Calculated properties

With DFT (LDA), we obtain for a neutral Se monovacancy (site 3 of 3) in HfSn2Se6 (P-3m1) (pure-element reservoirs, 36-atom supercell) (remark: doubtful: it includes the strain energy of another functional's geometry) a formation energy of 1.33 eV. With DFT (r2SCAN), we obtain for a neutral Rh-on-Ir antisite defect (site 1 of 2) in Y2Ir4RhB4 (Fmmm) (pure-element reservoirs, 33-atom supercell) a formation energy of -0.07 eV. Calculations on a neutral Si vacancy in YPd5Si (P4/mmm) (28-atom cell, from the pure elements) with DFT (r2SCAN) yield a formation energy of 3.94 eV. With DFT (PBEsol), we obtain for a neutral C monovacancy in CaCoC2O6 (R-3) (pure-element reservoirs, 40-atom supercell) a formation energy of 4.58 eV.